S at the Rh(111)/TiN(111) coincidence interface with N-terminated TiN, one solute per 1.00 nm² of interface, lattice-matched at 16:13 surface cells with a 13.9° twist, mismatch strain of -0.4% and -0.4% taken up by TiN
functional: RPBE
remark: not checked against measurements; an idealized interface, with no sites tried inside the TiN
segregation energy at the most stable site, relative to a substitutional site in bulk Rh (negative = favorable segregation): -1.30 eV

P segregant at the Al-terminated Rh(111)/α-Al₂O₃(0001) coincidence interface, solute on an Rh site, 3.2 Å from the interface, 0.75 nm²/solute, 3:1 matched surface cells, rotated 30°, Al₂O₃ strained by -2.2%/-2.2%
functional: r2SCAN meta-GGA
remark: not checked against measurements; an idealized interface, with no sites tried inside the Al2O3; the cell's two interfaces act on each other across the thin layer; the host has moments that may be an artifact
energy of the segregated solute minus that of the solute on a substitutional site in bulk Rh: -0.33 eV

Rh (fcc) sigma-3 (112)[11̄0] symmetric tilt grain boundary containing Cl, 0.71 nm² per solute atom
functional: r2SCAN meta-GGA
remark: this method missed its lab check
segregation energy at the most stable site, relative to a substitutional site in bulk Rh (negative = favorable segregation): -1.16 eV

Rh(111)/Si-terminated 3C-SiC(111) coincidence interface containing Al, solute at the most compressed of the Rh sites, 0.75 nm² of interface per solute, matching 4:3 surface unit cells, rotated 30°, SiC at 0.7% and 0.7% strain
functional: r2SCAN meta-GGA
remark: not checked against measurements; an idealized interface, with no sites tried inside the SiC
energy of the segregated solute minus that of the solute on a substitutional site in bulk Rh: -0.04 eV

Ti segregant at the coincidence interface between Rh(111) and β-Si₃N₄(0001), solute on an Rh site, 0.9 Å from the interface, 1.56 nm²/solute, 25:3 matched surface cells, rotated 30°, Si₃N₄ strained by 2%/2%
functional: r2SCAN meta-GGA
remark: not checked against measurements; an idealized interface, with no sites tried inside the Si3N4
energy of the segregated solute minus that of the solute on a substitutional site in bulk Rh: -0.51 eV

F at the Rh/TaN coincidence phase boundary, (111) plane of Rh against the Ta-terminated (0001) plane of WC-type TaN, solute on an Rh site, 1.3 Å from the interface, 1.00 nm²/solute, 16:13 matched surface cells, rotated 13.9°, TaN strained by 1.5%/1.5%
functional: r2SCAN meta-GGA
remark: not checked against measurements; an idealized interface, with no sites tried inside the TaN
energy of the segregated solute minus that of the solute on a substitutional site in bulk Rh: -1.57 eV

Mn at the coherent interface of Rh(111) with Ru(0001), one solute atom per 0.75 nm², matched at 1:1 surface cells, rotated by 0°, Ru strained by -0.6% and -0.6%
functional: DFT (PBEsol)
remark: not checked against measurements; an idealized interface, with no sites tried inside the Ru
segregation energy at the most stable site, relative to a substitutional site in bulk Rh (negative = favorable segregation): 0.04 eV

F at the coincidence interface of Rh(111) with N-terminated wurtzite AlN(000-1), substituting for Rh 2.9 Å from the interface plane, one solute atom per 0.75 nm², matched at 4:3 surface cells, rotated by 30°, AlN strained by -0.1% and -0.1%
functional: r2SCAN meta-GGA
remark: not checked against measurements; an idealized interface, with no sites tried inside the AlN
energy of the segregated solute minus that of the solute on a substitutional site in bulk Rh: -0.25 eV

Si at the Rh(111)/α-quartz SiO₂(0001) coincidence interface with O-terminated SiO₂, most stable interstitial site, one solute atom per 0.81 nm², matched at 13:4 surface cells, rotated by 13.9°, SiO₂ strained by -1.5% and -1.5%
functional: r2SCAN meta-GGA
remark: not checked against measurements; an idealized interface, with no sites tried inside the SiO2; an atom of the other material was displaced
energy of the segregated solute minus that of the solute on a substitutional site in bulk Rh: -1.92 eV